Formula, Symmetry, Case, Functional, Remark, Result
SnTi2Mg, P4/mmm, -, GGA-PBEsol, -, formation energy -0.21 eV/atom
TaTi5Rh2, P-4m2, -, MACE-MPA-0 (machine-learned potential), without LO-TO splitting, highest zone-center phonon frequency 267 cm-1
Pd2Ta, Immm, "(001) biaxial strain, ε_∥ = +3.6%, ε_⊥ = 0", GGA-PBEsol, -, lowest optical phonon at the zone centre (negative if imaginary) 98.86 cm⁻¹
Zr2CdN, R3m, -, vdW-DF2, -, formation energy -0.88 eV/atom
Ag4PtCu, C2/m, -, HSE, -, bulk modulus 114 GPa
BaPBiO6, P312, -, r²SCAN, -, density 5.970 g/cm³; mean distance to the nearest neighbour 1.881 Å; lattice constant a 5.150 Å; lattice constant c 5.731 Å; mean distance from the P site to its 6 nearest neighbours 1.733 Å
VMo3Ta2C3, P3m1, -, PET-OMAD-S (machine-learned potential), -, shear modulus (Hill average) 106.3 GPa; Young's modulus (Hill average) 278.7 GPa; elastic constant C11 421.5 GPa; elastic constant C12 140.7 GPa; elastic constant C13 163.5 GPa; elastic constant C33 429.5 GPa
PbHfSe3Te, P3m1, -, r²SCAN+D3(BJ), without LO-TO splitting, highest zone-center phonon frequency 203 cm-1